Calculated properties

crystal & space group & system & method & remark & result \\
\hline
wurtzite aluminium nitride & P63mc & sodium dopant on an aluminum site (NaAl), μ_tot(q = +1) = 3 μB, μ_tot(q = 0) = 2 μB & DFT-HSE06 & the spin is unsure; such values missed their lab check & photoluminescence linewidth at 0 K for recombination of a conduction-band electron with the defect in charge state +1 0.40 eV \\
rutile titanium(IV) oxide & P42/mnm & nickel dopant on a titanium site (NiTi), μ_tot(q = 0) = 0 μB, μ_tot(q = -1) = 1 μB & DFT-r2SCAN & the same atoms are lower as another defect; the spin is unsure; a lower electronic state was found; depends on the cell's size; such values missed their lab check & photoluminescence linewidth at 0 K for recombination of a conduction-band electron with the defect in charge state 0 0.48 eV \\
HfZrO4 & Pc & La on Zr's site next to a vacancy of O, on the O site with 1 Hf + 2 Zr neighbours at a mean 2.11 Å, net spin 0 μB at charge -1 and 1 μB at charge -2 & DD-r2SCAN & one charge is never the lowest (negative U); the host also self-traps holes; such values missed their lab check & 0 K emission peak width (FWHM) for capture of a VBM hole by the -2 charge state 0.50 eV \\
4H-carborundum & - & vanadium dopant on a silicon site complexed with a silicon vacancy, Si_h–Si_k site pair, M(q = -1) = 2 μ_B, M(q = -2) = 1 μ_B & DFT-HSE06 & the spin is unsure; such values missed their lab check & photoluminescence linewidth at 0 K for recombination of a conduction-band electron with the defect in charge state -1 0.33 eV; 0 K emission peak width (FWHM) for capture of a VBM hole by the -2 charge state 0.34 eV \\
β-trisilicon tetranitride & P63/m & magnesium-silicon pair (MgSi–SiN), at the N site with 3 Si neighbors (average distance 1.74 Å), spin moment 0 μB in the -1 charge state and 1 μB in the -2 charge state, with the -1 charge state in a metastable structure & DFT-HSE06 & such values missed their lab check & 0 K emission peak width (FWHM) for capture of a VBM hole by the -2 charge state 0.48 eV \\
monoclinic hafnium(IV) oxide & - & tungsten-hydrogen pair (W_Hf–H_i), total spin moment of 2 μB in the -1 charge state and 1 μB in the -2 charge state, with a metastable structure in the -1 charge state & DFT-r2SCAN & the host also self-traps holes; such values missed their lab check & 0 K emission peak width (FWHM) for capture of a VBM hole by the -2 charge state 0.49 eV \\
rutile SnO2 & P42/mnm & Cu on Sn's site, net spin 3 μB at charge 0 and 2 μB at charge -1 & HISS & the spin is unsure; such values missed their lab check & photoluminescence linewidth at 0 K for recombination of a conduction-band electron with the defect in charge state 0 0.52 eV \\
diamond cubic elemental silicon & Fd-3m & carbon-nitrogen pair (C_i–N_i), μ_tot(q = 0) = 1 μB, μ_tot(q = -1) = 0 μB & DFT-HSE06 & such values missed their lab check & photoluminescence linewidth at 0 K for recombination of a conduction-band electron with the defect in charge state 0 0.14 eV; 0 K emission peak width (FWHM) for capture of a VBM hole by the -1 charge state 0.14 eV \\